{"compound": "wurtzite ZnO with Cd on 41.7% of the cation sites", "system": "stress-free, one quasi-random Zn28Cd20O48 cell", "method": "DFT-LDA", "remark": "not checked against measurements", "lattice constant a [Å]": 3.335, "lattice constant c [Å]": 5.353}
{"compound": "ion-pair production in the gas phase (e + WOI → WI⁺ + O⁻ + e)", "method": "CCSD(T)//ωB97X-D3(BJ)", "remark": "not checked against measurements; some of this molecule's thresholds have a large triples correction", "thermochemical threshold energy at 0 K [eV]": 13.70}
{"compound": "otherwise H-covered 4H-SiC(0001)", "system": "reaction SiH2(g) → SiH2* (addition to dangling bonds; one Si atom bonds to the bare site) at a bare Si atom, a neighbouring Si bears H, 0.98 nm² cell", "method": "ωB97M-V//r2SCAN+rVV10 with a CCSD(T) cluster correction", "remark": "not checked against measurements; a structure isn't fully relaxed", "reaction energy (from the separated reactants to the product) [eV]": -2.64}
{"compound": "Ge", "system": "interstitial Ar atom, with the pure elements as reservoirs", "method": "rev-vdW-DF2 with HSE06 band edges", "remark": "an unsure finite-size correction; a lower state may be missing; not checked against measurements", "formation energy with Fermi level in mid gap [eV]": 4.72, "most stable charge with Fermi level in mid gap [e]": 0.00}
{"compound": "bare Ru(0001)", "system": "reaction Ru(EtCp)2 → C14H17Ru* + H* (by C-H scission; Ru(EtCp)2 = bis(ethylcyclopentadienyl)ruthenium) at a full inhibitor layer of N,N-dimethylaniline (bound by PhNMe2 → C8H10N* + ½ H2; 1.9 per nm²), 1.57 nm² cell", "method": "rev-vdW-DF2//r2SCAN+rVV10", "remark": "not checked against measurements", "transition-state energy (relative to the separated reactants) [eV]": 0.93, "activation barrier (from the adsorbed state) [eV]": 1.67, "shift of the transition-state energy by the inhibitor (inhibited less uninhibited surface, each at its best site) [eV]": 2.77, "reaction energy (from the separated reactants to the adsorbed products) [eV]": 0.66}
{"compound": "CHC* ⟶ C2* + H* at the Si-terminated (011) facet of RhSi (MnP structure type, lattice constants b < a < c)", "method": "RPBE//rev-vdW-DF2", "activation barrier from the adsorbed reactant [eV]": 1.90}
{"compound": "SiCl4/Mo(321)", "method": "r2SCAN+rVV10//rev-vdW-DF2", "remark": "the same calculation in rev-vdW-DF2 missed its lab check; some starts fell apart, so it may be short-lived", "adsorption energy (negative if bound) [eV]": -0.89, "formation energy (against HCl(g), SiH4(g) and H2(g)) [eV]": -4.22}
{"compound": "gas-phase reaction Zn(iPr)2 → ZnH(iPr) + propene", "method": "transition-state theory on PBE0-D3(BJ)", "remark": "not checked against measurements", "log10 of the high-pressure rate constant in s⁻¹ (200 °C)": -7.0, "log10 of the high-pressure rate constant in s⁻¹ (300 °C)": -3.4, "log10 of the high-pressure rate constant in s⁻¹ (400 °C)": -0.9}
{"compound": "Pd_Al in RuAl(100) (Al-terminated, top-plane site)", "method": "BEEF-vdW on rescaled rev-vdW-DF2 geometries", "remark": "the same calculation in rev-vdW-DF2 missed its lab check on pure metals", "substitution energy (Pd taken from solid Pd, Al returned to solid Al) [eV]": 1.01, "segregation energy (from the like site 5.8 Å deep, negative if this site is favored) [eV]": -1.39}
{"compound": "elementary step C5H6* → C5H5* + H* on the N/Ti-terminated (100) surface of TiN", "method": "optB88-vdW//rev-vdW-DF2", "remark": "the same calculation in rev-vdW-DF2 missed its lab check", "activation barrier from the adsorbed reactant [eV]": 0.67, "energy of the transition state relative to the gas-phase reactant [eV]": -0.13}
{"compound": "the reaction CH3* + O* → CH2* + OH* on Rh(111)", "method": "optB88-vdW//rev-vdW-DF2", "remark": "not checked against measurements", "reaction energy (each species adsorbed separately) [eV]": 0.13}
{"compound": "amorphous oxide with a metal composition of In:Ga:Zn = 1:3:2", "system": "O atom (neighbours Ga at 1.79 Å (which has 4 O), Zn at 1.88 Å (4 O), Zn at 1.97 Å (4 O); 2.54 Å from the defect) at interstitial H (charge 0; as H on metal; nearest metals Zn at 1.8 Å, Ga at 2.4 Å, Ga at 2.6 Å, Ga at 3.1 Å and Ga at 3.3 Å)", "method": "HSE06 on r2SCAN geometries", "remark": "a learned potential made the glass; this form is never the stable one in HSE06", "isotropic ¹⁷O hyperfine coupling [MHz]": -24.3, "principal ¹⁷O hyperfine value (smallest in size) [MHz]": -6.8, "principal ¹⁷O hyperfine value (middle in size) [MHz]": -7.1, "principal ¹⁷O hyperfine value (largest in size) [MHz]": -59.1}
{"compound": "Al8Mo3", "space_group": "C2/m", "system": "interstitial O atom, cell with β = 101°", "method": "LAK + defect scattering theory", "remark": "not checked against measurements; only the initial slope, as a whole at.% may add far less; may not be converged with the cell's size", "residual resistivity in the dilute limit (averaged over directions) [μΩ cm per at.%]": 13500}
{"compound": "GaN in the flat-layer P6_3/mmc-type hexagonal structure (planarity imposed), 8.33% of cation sites occupied by La", "system": "clamped to the wurtzite phase's (0001) plane at -2% biaxial strain, one quasi-random Ga44La4N48 cell", "method": "DFT-LDA", "remark": "not checked against measurements", "energy relative to the wurtzite film [meV per formula unit]": 552.4}
{"compound": "SiClI2* dissociation to SiClI* + I* on the NiSi(111) surface exposing both Ni and Si", "method": "rev-vdW-DF2", "remark": "not checked against measurements; the surface itself rearranges; a bond is so stretched that an adsorbate may be little more than its pieces", "reaction energy (each species adsorbed separately) [eV]": -0.74}
{"compound": "nitrided SiO2 on the (11-20) face of 4H-SiC", "system": "N atom (bonded to 3 Si at 1.76 to 1.79 Å; 1.8 Å from the defect's centre; 0.9 Å into the 4H-SiC from the interface) at a Si dangling bond (backed by two C and one N) (charge 0; spin moment 1 μB; 0.7 Å into the 4H-SiC from the interface) in a stack", "method": "PBEsol ΔSCF on HSE06 geometries", "remark": "atoms' shifts narrowly missed their lab check; one small model of the interface; the mean of any spin-split line", "core-level N 1s binding energy (from the valence band maximum of 4H-SiC, calibrated to one measured line) [eV]": 396.76}